Simulation summary

monoclinic MgAl₂TeO₆ (C2/c), T = 300 K; r²SCAN; lattice thermal conductivity (a): 9.2 W/(m K); lattice thermal conductivity (b): 7.6 W/(m K); lattice thermal conductivity (c): 11 W/(m K)
AgNi2TeO6 (P1), at 300 K; r2SCAN+U; lattice thermal conductivity: 5.5 W/(m K); isotopically pure lattice thermal conductivity: 5.5 W/(m K); lattice thermal conductivity in 100 nm grains: 3.5 W/(m K); lattice thermal diffusivity: 1.9 mm²/s; isochoric heat capacity: 2.86 MJ/(m³ K); heat capacity weighted anharmonic linewidth percent of frequency: 2.2